Computed values

With r2SCAN meta-GGA, we obtain for Rh5Ru (P4/mmm) a R(450 nm) of 77 %, a R(550 nm) of 81 %, a R(633 nm) of 82 % and a R(650 nm) of 82 %.
Calculations on Li8ReO6 (R-3) with r²SCAN shifted to the HSE06 gap yield an index of refraction at 589 nm for light polarized perpendicular to the c-axis of 1.86 and a c-axis refractive index at 589 nm of 1.89.